First-principles data

Fe₄HfMnO₈ (space group No. 216) | PBE (remark: not the ground state; doubtful) | mean distance from Mn to its 4 nearest neighbours: 1.994 Å